We ran DFT (r2SCAN) on Am2CrGa6 (Fm-3m) and found that its states at Fermi level with spin-orbit coupling is 0.51 per eV per atom.

When Fe4RhPt (F-43m) is calculated with DFT (r2SCAN), the absorption of a small sphere in water (400 to 700 nm) is 10 μm²/μm³ and the absorption of a small sphere in water (700 to 1350 nm) is 4.5 μm²/μm³.

We ran r²SCAN+U shifted to the HSE06 gap on Li2Fe(HPO4)(PO4) (P21) and found that its refractive index at 589 nm (at 22° from c) is 1.74, its refractive index at 589 nm (along b) is 1.75 and its refractive index at 589 nm (at 36° from a) is 1.77.

We ran r²SCAN+rVV10 on C13H8ClNO3 (P-1) and found that its electron mass (at 10° from [1−1−1]) is 5.8 m_e, its electron mass (at 22° from [1−11]) is 22 m_e and its electron mass (at 19° from [110]) is 26 m_e.

We ran r²SCAN+rVV10 on BaAlBi2 (P4/nmm) and found that its permittivity at 633 nm (ε1) is 7.4 and its permittivity at 633 nm (ε2) is 8.5.

When Ca2YBiO6 (R3) is calculated with r²SCAN shifted to the HSE06 gap, the onset of direct absorption at 1 per μm is 3.98 eV, the calculated onset above band gap is 0.17 eV, the onset of direct absorption at 10 per μm is 4.15 eV, the direct absorption at 589 nm is 0.00 per μm and the efficiency of an ideal solar cell 0.5 μm thick by direct absorption is 0.0 %.

We ran DFT (r2SCAN) on Ti2V2Mo5 (P1) and found that its net moment is 0.00 μB/atom.

We ran r²SCAN+rVV10 on elpasolite cesium sodium gadolinium chloride and found that its volume is 30.6 Å³/atom.

When BaLaRh2N2 (P-4m2) is calculated with DFT (r2SCAN), the quadrupole coupling size (La) is 25.5 MHz, the highest NQR line (La) is 5.47 MHz, the field gradient Vzz (Rh) is -14.2 ×10²¹ V/m², the field gradient's asymmetry (Rh) is 0.00, the field gradient Vzz (N) is -3.08 ×10²¹ V/m² and the field gradient's asymmetry (N) is 0.22.

When La4AgIn3 (P4/mmm) is calculated with DFT (r2SCAN), the colour CIELAB (L*) is 82, the colour CIELAB (a*) is -2, the colour CIELAB (b*) is 6 and the colour CIELAB (C*) is 6.

When Rb3CaSn2Br9 (P-3m1) is calculated with r²SCAN+rVV10, the hole mass (in the ab plane) is 0.59 m_e and the hole mass (along c) is 0.41 m_e.

We ran DFT (r2SCAN) on Rb8Au5Br (I-4) and found that its states at the Fermi level per eV per atom of its element (Au 5d) is 0.010 and its states at the Fermi level per eV per atom of its element (Br 4p) is 0.093.

We ran DFT (r2SCAN) on Y4GaCSb (Cmcm) and found that its electrons per atom (filled shells, Y 4d) is 1.9, its electrons per atom (filled shells, Ga 4s) is 1.3, its band centre from the Fermi level (filled shells, Ga 4s) is -6.04 eV, its electrons per atom (filled shells, Ga 4p) is 2.7, its band centre from the Fermi level (filled shells, Ga 4p) is -1.25 eV and its electrons per atom (filled shells, C 2p) is 3.3.

When InTaS2 (P-6m2) is calculated with DFT (r2SCAN), the electrons per atom (filled shells, In 5s) is 1.3, the band centre from the Fermi level (filled shells, In 5s) is -4.69 eV, the electrons per atom (filled shells, In 5p) is 1.6, the electrons per atom (filled shells, Ta 5d) is 4.0, the electrons per atom (filled shells, S 3p) is 4.4 and the band centre from the Fermi level (filled shells, S 3p) is -3.99 eV.

We ran DFT (r2SCAN) on Y2TiGe2 (P4/mbm) and found that its field gradient Vzz (Y) is 0.66 ×10²¹ V/m², its field gradient's asymmetry (Y) is 0.73, its field gradient Vzz (Ti) is 1.65 ×10²¹ V/m², its field gradient's asymmetry (Ti) is 0.00, its quadrupole coupling size (Ti) is 9.86 MHz and its highest NQR line (Ti) is 2.11 MHz.

We ran DFT (r2SCAN) on Y2RuRhAl (Imm2) and found that its energy of formation is -0.73 eV/atom.